DFT results

ScZrPSe (space group R3m) was studied in PBEsol, where its incompressibility equals 109 GPa.